Calculated properties

According to HSE06 hybrid DFT, ordered Hf0.25Zr0.25Ti0.5NiGe (space group Pm, #6) (shear strain of +2.25% between the [010] and [001] directions) (remark: without LO-TO splitting) has a top optical phonon of 298 cm-1.

At the DFT (PBEsol) level, GeCu2O4 (space group Fddd, #70) ((110) plane strained biaxially by +2%, remaining dimensions unchanged) (remark: doubtful: it relaxed to a cell whose proportions differ from the given one's by over 8%; without LO-TO splitting) shows a top optical phonon of 704 cm-1.